DFT results

- low-cristobalite SiO2(101) (single-silanol coverage: 4.9 nm⁻²), band of the bend of OH bonded to Si (mixed with the Si-O stretch of OH bonded to Si; motion of the slab's own bonds; the higher in wavenumber of 2 such; one mode per cell) at the reacting site before the step Ga-O-H* + HfCl4 → Ga-O-HfCl3* + HCl (earlier: GaMe3 binds at O-H and loses Me as CH4, then H2O replaces the grafted group's Me with OH, releasing CH4 (twice)), 1.6 nm² supercell: rev-vdW-DF2 (remark: such values missed their lab check in r2SCAN+rVV10) harmonic vibrational wavenumber ν̃ 895 cm⁻¹